{"compound": "AlGe5", "space_group": "Cmcm", "method": "r2SCAN", "theoretical density [g/cm³]": 4.88, "formation energy with respect to competing phases [meV per atom]": 19, "atomization energy per atom [eV atom⁻¹]": 3.81, "DOS at the Fermi level [per eV per atom]": 0.09}